Simulation summary

According to PBE0-D3(BJ)//ωB97X-D3(BJ), the precursor complex of the gas-phase Mo(CO)₅ + C₆H₅OH reaction yielding MoH(OC₆H₅)(CO)₅ (singlet; second reactant: a molecular model of a phenolic hydroxyl; surface modeled: an oxidised carbon mask, or a resist) (remark: not checked against measurements) has a relative enthalpy ΔH at 298 K (isolated reactants taken as zero) of -85.3 kJ/mol. According to r2SCAN-D4//ωB97X-D3(BJ), the gas-phase dissociative electron attachment e⁻ + Mg(thd)2 → Mg(thd) + thd⁻ (thd: 2,2,6,6-tetramethyl-3,5-heptanedionato) (remark: not checked against measurements) has a 0 K thermochemical threshold energy of 2.59 eV. According to HSE06 on r2SCAN geometries, an added indium atom in amorphous SiO₂ of normal density made by bond switching (total charge +2, EF halfway between the band edges, sample mean over cells with the metal at each cell's lowest-energy site) (remark: not checked against measurements; the glass is a bond-switching model) has a solution energy relative to a free In atom of 1.10 eV. According to DFT-r2SCAN, a Si vacancy with added 3 H near the interface of SiO2 on the polar faces of 4H-SiC (3.2 Å from the SiO₂/4H-SiC(0001) Si-face interface (interface 1), on the 4H-SiC side) (remark: one site in one model; not checked against measurements) has a ΔEr for passivation at EF = (Ec + Ev)/2 of 4H-SiC (atoms exchanged with H₂ molecules, negative = exothermic) of -5.20 eV. According to optB88-vdW//rev-vdW-DF2, the reaction of adsorbed AlF with adsorbed H to form adsorbed Al and adsorbed HF on Rh(211) (remark: the same calculation in rev-vdW-DF2 missed its lab check) has an energy barrier measured from the isolated adsorbed reactants of 1.92 eV. At the DFT-HSE06 level, a defect pair of silicon-site titanium and a nitrogen-site vacancy in beta-silicon nitride (charge -3, spin 1, on the N site with 3 Si at a mean 1.74 Å, about Cs symmetry, nucleus: Si with 4 N at 1.66 to 1.76 Å, 3.3 Å from the atom with the most spin) (remark: the ground state is unsure) shows a net spin within the atom's Voronoi cell of 0.005 electrons, a s contribution to the site's PAW-sphere spin magnetisation of 0.003 electrons and a Np↑ − Np↓ in the atom's PAW sphere of 0.003 electrons. At the PBE0-D3(BJ) level, the gas-phase reaction SiH(NMe2)3 → SiH2(NMe2)2 + MeN=CH2 (remark: not checked against measurements) shows a 298 K reaction enthalpy of 172.3 kJ/mol and an entropy change of the reaction at 298 K and 1 bar of 179 J/(mol K). According to PBEsol ΔSCF on r2SCAN+rVV10 geometries, a C atom (bonded to 2 H, O and C) of intact adsorbed BuOH on amorphous HfO₂ surface at a coverage of 6.7 OH per nm² (surface coverage 0.84 nm⁻²) (remark: its lab check passed, but had no case like this; one small patch, and a learned potential made the glass) has a C 1s BE (vs. E_vac of the adsorbate-free surface, one-point calibration to experiment) of 291.27 eV.